Calculations on lithium barium silver arsenide (LiBa2AgAs2) (space group P-6m2) with DFT-PBEsol yield a lowest optical phonon at the zone centre (negative if imaginary) of 66.33 cm⁻¹.
With DFT (LDA), we obtain for zirconium copper silver germanide (Zr2Cu3AgGe4) (space group C222) a density of states within about 0.2 eV of the Fermi level of 0.353 states/eV per atom.
Calculations on intermetallic Ru3Ir2Co7 (space group P3m1) with DFT-r2SCAN (remark: doubtful: two programs disagree under PBEsol) yield a net moment of 1.16 μB/atom.
With BEEF-vdW, we obtain for indium gallium selenide (InGa2Se4) (space group P-42m) (+2.4% biaxial (100) strain at constant perpendicular cell length) a density of states within about 0.2 eV of the Fermi level of 0.360 states/eV per atom and a mean in-plane stress, positive in tension of 1.201 GPa.
With DFT-PBEsol, we obtain for ClCoHO (space group P6_3mc) (AFM ↑↓↑↓) a mean distance to the nearest neighbour of 1.618 Å.
With DFT-r2SCAN, we obtain for ordered Cs2Cd0.5Zn0.5Sn (space group C2/m) a hole mass (harmonic mean over directions) of 0.808 m_e, a shear modulus (Hill average) of 4.20 GPa, a Young's modulus (Hill average) of 11.30 GPa, a Poisson's ratio (Hill average) of 0.346 and a longitudinal speed of sound in a polycrystal of 2.031 km/s.
With DFT-r2SCAN, we obtain for L12 TiAl3 (space group Pm-3m) (-2% uniaxial strain along [110]) a volume of 15.3 Å³/atom.
Calculations on rubidium lead trichloride (space group I4/mcm) with SG4 yield a volume of 33.7 Å³/atom.
With PET-OMat-S (machine-learned potential), we obtain for intermetallic LiRuNiGa (space group F-43m) an energy of formation of -0.15 eV/atom.
Calculations on neodymium rhodium germanide (NdRh6Ge4) (space group P-6m2) with PBEsol+DMFT yield a largest lasting moment of a d shell in the paramagnet of 0.038 μB, a largest instantaneous moment of a d shell of 1.197 μB and a mass enhancement of the quasiparticles of 1.103.
Calculations on Y3GaO (space group Pm-3m) with DFT-r2SCAN yield a density of states within about 0.2 eV of the Fermi level of 0.553 states/eV per atom, a shear modulus (Hill average) of 51.95 GPa, a Young's modulus (Hill average) of 130.9 GPa, an elastic constant C11 of 168.5 GPa, an elastic constant C12 of 51.92 GPa and an elastic constant C44 of 48.10 GPa.
With SevenNet-l3i5 (machine-learned potential), we obtain for strontium indium arsenide (SrIn2As2) (space group R-3m) a shear modulus (Hill average) of 19.92 GPa, a Young's modulus (Hill average) of 51.14 GPa, an elastic constant C11 of 72.48 GPa, an elastic constant C12 of 24.78 GPa, an elastic constant C13 of 22.57 GPa and an elastic constant C33 of 69.40 GPa.